crystal  space group  case  theory  remark  result
AlN(0001) surface with spectator H adatoms away from the reaction site  -  reaction Al(CH3)3(g) + NH2* → NH(Al(CH3)2)* + CH4(g) (exchange with a surface group; the two bonds swap partners) at a surface Al atom, H coverage of 3/4 monolayer, adjacent Al-H group, surface supercell of 1.00 nm²  RPBE//r²SCAN+rVV10  not checked against measurements; the surface rearranged as it relaxed  reaction energy with both reactants and products at infinite separation -1.13 eV
4H-carborundum  P6_3mc, #186  Re dopant on a Si site (ReSi), at the 2b Wyckoff position with 4 C nearest neighbours, average distance 1.89 Å  HSE  -  nearest-neighbor Re-C distance (charge state +2) 1.92 Å; off-center displacement of Re (charge state +2) 0.01 Å; nearest-neighbor Re-C distance (charge state 0) 1.97 Å; off-center displacement of Re (charge state 0) 0.05 Å; nearest-neighbor Re-C distance (charge state -1) 2.00 Å; off-center displacement of Re (charge state -1) 0.08 Å